Calculated properties

compound	space group	method	result	measured
trigonal Ga3Ir3Li3NbTa2	P3m1, No. 156	r2SCAN+rVV10	ρ 12.28 g/cc; formation energy with respect to competing phases 0 meV per atom; cohesion energy 5.66 eV atom⁻¹	-
tetragonal P2SnTeZn2	I-4m2, No. 119	r2SCAN+rVV10	ρ 5.04 g/cc; formation energy with respect to competing phases 16 meV per atom; cohesion energy 3.08 eV atom⁻¹	-
hexagonal BNi6Si2	P-62m, No. 189	DFT-PBEsol	ρ 7.76 g/cc; formation energy with respect to competing phases -11 meV per atom; total density of states (TDOS) at EF 0.43 per eV per atom	-
tetragonal Ge2NbSi8W4	I4/mmm, No. 139	DFT-PBEsol	ρ 9.59 g/cc; formation energy with respect to competing phases 38 meV per atom; total density of states (TDOS) at EF 0.17 per eV per atom	-
orthorhombic intermetallic BaPb	Cmcm, No. 63	DFT-r2SCAN	ρ 6.85 g/cc; formation energy with respect to competing phases -56 meV per atom; cohesion energy 3.22 eV atom⁻¹; total density of states (TDOS) at EF 0.28 per eV per atom	-
tetragonal InNbRu4SnZr	P4/mmm, No. 123	r2SCAN+rVV10	ρ 10.56 g/cc; formation energy with respect to competing phases 7 meV per atom; cohesion energy 6.22 eV atom⁻¹	-
trigonal barium palladium telluride (Ba6PdTe3)	P-3m1, No. 164	r2SCAN+rVV10	ρ 4.63 g/cc; formation energy with respect to competing phases 54 meV per atom; cohesion energy 3.87 eV atom⁻¹; total density of states (TDOS) at EF 0.40 per eV per atom	-
cubic titanium copper oxide (Ti3Cu3O)	Fd-3m, No. 227	DFT-r2SCAN	ρ 6.68 g/cc; formation energy with respect to competing phases 5 meV per atom; cohesion energy 5.00 eV atom⁻¹; total density of states (TDOS) at EF 0.61 per eV per atom	-
orthorhombic mercury beryllium telluride (HgBeTe2)	Pna21, No. 33	r2SCAN+rVV10	ρ 6.97 g/cc; formation energy with respect to competing phases 14 meV per atom; cohesion energy 2.71 eV atom⁻¹	-
monoclinic Cl6Ge4H2Se3Si3	P21/c, No. 14	r2SCAN+rVV10	ρ 3.02 g/cc; cohesion energy 3.54 eV atom⁻¹	-
hexagonal barium iron oxide (BaFe2O4)	P63, No. 173	r2SCAN+U	ρ 4.61 g/cc; formation energy with respect to competing phases 12 meV per atom	BaFe2O4 (hexagonal, P63/mmc): density 4.78 g/cm³ (298 K, X-ray)
cubic scandium hafnium nitride (ScHf3N4)	Pm-3m, No. 221	DFT-r2SCAN	ρ 11.52 g/cc; formation energy with respect to competing phases 7 meV per atom; cohesion energy 7.34 eV atom⁻¹; total density of states (TDOS) at EF 0.25 per eV per atom	-
hexagonal B2S3Ti4	P-6m2, No. 187	DFT-r2SCAN	ρ 4.54 g/cc; formation energy with respect to competing phases 29 meV per atom; cohesion energy 5.89 eV atom⁻¹; total density of states (TDOS) at EF 0.17 per eV per atom	-
VW2B3	Cmcm	r2SCAN+D4	ρ 12.71 g/cc; formation energy with respect to competing phases -3 meV per atom; total density of states (TDOS) at EF 0.40 per eV per atom	-
orthorhombic praseodymium nickel aluminum silicide (PrNi2AlSi2)	Cmmm, No. 65	DFT-r2SCAN	ρ 6.22 g/cc; total density of states (TDOS) at EF 0.296 per eV per atom	-
CsCl-type MgPd	Pm-3m	DFT-r2SCAN	ρ 6.93 g/cc; cohesion energy 3.63 eV atom⁻¹; total density of states (TDOS) at EF 0.399 per eV per atom	-
cubic intermetallic Nb3Re	Pm-3n, No. 223	DFT-r2SCAN	ρ 11.17 g/cc; formation energy with respect to competing phases 69 meV per atom; cohesion energy 6.87 eV atom⁻¹; total density of states (TDOS) at EF 0.81 per eV per atom	-
rhombohedral iron rhodium oxide (FeRh3O6)	R3, No. 146	r2SCAN+U	ρ 7.28 g/cc; formation energy with respect to competing phases 23 meV per atom	-
tetragonal nickel aluminum germanide (NiAl8Ge)	P4/mmm, No. 123	DFT-r2SCAN	ρ 3.77 g/cc; formation energy with respect to competing phases 101 meV per atom; cohesion energy 3.79 eV atom⁻¹; total density of states (TDOS) at EF 0.35 per eV per atom	-
AlTi2Nb2N5	I4/mmm	DFT-r2SCAN	ρ 6.38 g/cc; formation energy with respect to competing phases 185 meV per atom; cohesion energy 6.43 eV atom⁻¹; total density of states (TDOS) at EF 0.29 per eV per atom	-
rhombohedral intermetallic Cs8HgTl4In6	R3c, No. 161	r2SCAN+rVV10	ρ 5.39 g/cc; formation energy with respect to competing phases 35 meV per atom; cohesion energy 1.95 eV atom⁻¹	-
monoclinic bismuth titanium oxide (Bi2Ti2O7)	P21, No. 4	DFT-r2SCAN	ρ 7.38 g/cc; formation energy with respect to competing phases 19 meV per atom; cohesion energy 5.49 eV atom⁻¹	-
orthorhombic BFO	Pca21, No. 29	DFT-r2SCAN	ρ 2.65 g/cc; formation energy with respect to competing phases -16 meV per atom; cohesion energy 6.06 eV atom⁻¹	-
Nb2CuZn3Ga2	Fmmm	DFT-r2SCAN	ρ 8.24 g/cc; formation energy with respect to competing phases 19 meV per atom; cohesion energy 3.64 eV atom⁻¹; total density of states (TDOS) at EF 0.25 per eV per atom	-
tetragonal lanthanum lead selenide (La2PbSe)	P4/mmm, No. 123	r2SCAN+rVV10	ρ 7.22 g/cc; formation energy with respect to competing phases 14 meV per atom; cohesion energy 5.09 eV atom⁻¹; total density of states (TDOS) at EF 0.21 per eV per atom	-
orthorhombic CaGeN2	Pca21, No. 29	DFT-r2SCAN	ρ 4.32 g/cc; formation energy with respect to competing phases -141 meV per atom; cohesion energy 4.67 eV atom⁻¹	-
tetragonal silver magnesium aluminum selenide (AgMg2AlSe4)	I-42m, No. 121	r2SCAN+rVV10	ρ 4.12 g/cc; formation energy with respect to competing phases 10 meV per atom; cohesion energy 3.75 eV atom⁻¹	-
B2P2H7F3	P1	r2SCAN+rVV10	ρ 1.57 g/cc; formation energy with respect to competing phases -16 meV per atom; cohesion energy 3.72 eV atom⁻¹	-
LiTaIrIn	F-43m	DFT-r2SCAN	ρ 13.01 g/cc	-
cubic potassium tungsten oxide (K12WO6)	Im-3m, No. 229	DFT-r2SCAN	ρ 1.49 g/cc; formation energy with respect to competing phases 64 meV per atom; cohesion energy 3.09 eV atom⁻¹; total density of states (TDOS) at EF 0.20 per eV per atom	-
tetragonal copper vanadium oxide (Cu3VO4)	I-42m, No. 121	r2SCAN+U	ρ 5.52 g/cc; formation energy with respect to competing phases 63 meV per atom	-
orthorhombic F2N3ScZr2	Cmcm, No. 63	DFT-r2SCAN	ρ 4.32 g/cc; formation energy with respect to competing phases 55 meV per atom; cohesion energy 6.56 eV atom⁻¹	-